Calculated properties

compound & space group & case & method & remark & formation energy [eV] \\
\hline
SnSrP2O8 & P-3, No. 147 & neutral vacancy on the oxygen sublattice (V_O) (2-fold site), 36-atom cell, from the pure elements & HSE & doubtful: it includes the strain energy of another functional's geometry & 3.86 \\
Ca5MgGa2 & Fmmm & neutral Ga-on-Ca antisite (14-fold site), 32-atom cell, from the pure elements & r2SCAN+rVV10+SOC & - & 0.14 \\